When GeF2 (space group Pnma) is calculated with GGA-PBEsol (remark: doubtful), the unit-cell parameter a is 6.451 angstrom and the length of lattice vector c is 8.212 angstrom.